Simulation summary

| formula | space group | case | functional | remark | γ_surf [J m-2] |
|---|---|---|---|---|---|
| ZrPdAg | I4mm | (110) surface, 7.4 Å film | PET-OMAD-S (machine-learned potential) | - | 1.46 |
| (110) Mg3La4Ge surface | P4/mmm | d_slab = 11.1 Å | HSE12s | doubtful: it includes the strain energy of another functional's geometry | 0.81 |
| (100) Hf4VN4 surface | I4/m | d_slab = 6.9 Å | HSE | doubtful: it includes the strain energy of another functional's geometry | 1.98 |
| (0001) FeCo2Ni2 surface | R-3m | d_slab = 10.1 Å | PET-OMat-S (machine-learned potential) | - | 2.26 |
| (11-20) SrCaAu2Sn2 surface | P-3m1 | d_slab = 7.2 Å | HSE12s | doubtful: it includes the strain energy of another functional's geometry | 0.88 |
| (010) Nb2WTiO8 surface | Cmmm | d_slab = 3.4 Å | HSE | doubtful: it includes the strain energy of another functional's geometry | 1.05 |
| Pd5CuIn4 | P4/mmm | (110) surface, 6.8 Å film | r²SCAN | - | 0.95 |
| (001) TaNbC2 surface | I41/amd | d_slab = 11.1 Å | GGA-PBEsol | - | 1.75 |